First-principles data

Crystal & Symmetry & Case & Method & Result \\
\hline
tetragonal La4CoBi2 & #139 & - & SevenNet-l3i5 (machine-learned potential) & softest optical mode frequency at q = 0 (negative if unstable) 28.03 cm-1 \\
WAl & P4/nmm & - & GGA-PBEsol & volume per atom 15.2 A^3/atom \\
cubic BaIr2 & #212 & neutral Ir vacancy, 24-site supercell, μ_Ir at the Ir-rich limit & GGA-PBEsol & defect formation energy 2.40 eV \\
orthorhombic Sc3TiNi2Pd2 & #22 & - & PET-OMat-S (machine-learned potential) & volume per atom 16.6 A^3/atom \\